DFT-PBEsol predicts that ordered Hf1.5Ti0.5Rh [P4mm] (-2.25% equibiaxial strain in (001), other strain components zero) has a lowest zone-centre optic mode frequency (negative when imaginary) of 73.40 cm⁻¹.
DFT (r2SCAN) predicts that InAsO4 (indium(III) arsenate) [Cmcm] has a lowest zone-centre optic mode frequency (negative when imaginary) of 92.40 cm⁻¹, an average κL at 300 K of 10.09 W m⁻¹ K⁻¹ and an average κL at 300 K (isotopically pure) of 10.09 W m⁻¹ K⁻¹.
DFT-PBEsol gives TaSi4C4Sn [P3m1] a lowest zone-centre optic mode frequency (negative when imaginary) of 29.13 cm⁻¹.
optB88-vdW gives ordered SnS0.5Se0.5 [I4_1/amd] a lowest zone-centre optic mode frequency (negative when imaginary) of -72.89 cm⁻¹.
DFT (r2SCAN) gives SrHfO3 (strontium hafnate) [R-3] ((0001) plane strained biaxially by +1%) a lowest zone-centre optic mode frequency (negative when imaginary) of 114.8 cm⁻¹, an average electronic part of the relative permittivity of 3.634, a long-wavelength index of refraction (isotropic average) of 1.906 and a linear birefringence (e-ray index minus o-ray index) of -0.100.
SevenNet-0 (machine-learned potential) gives CuAu2NiIn [P3m1] a lowest zone-centre optic mode frequency (negative when imaginary) of 48.90 cm⁻¹.
DFT (r2SCAN) gives YPd2Cd [P6_3/mmc] (at a pressure of 9 GPa) a lowest zone-centre optic mode frequency (negative when imaginary) of 61.58 cm⁻¹.
SevenNet-l3i5 (machine-learned potential) predicts that MnB2 [P63/mmc] (on the lattice of WB2) has a lowest zone-centre optic mode frequency (negative when imaginary) of -234.2 cm⁻¹.